Calculated properties

In3AsS3 (space group R-3m) | r²SCAN+rVV10 | bulk modulus B 73 GPa
Cs7Zn12InSe16 (space group P1) | r²SCAN+rVV10 | volume per atom 27.8 Å³/atom
WMoO6 (space group P3), (11-20) surface | r²SCAN+U | surface formation energy 0.71 J/m²
La3ZnGaSeS6 (space group P6_3) | r²SCAN+rVV10 | shear modulus 30 GPa | Young modulus 78 GPa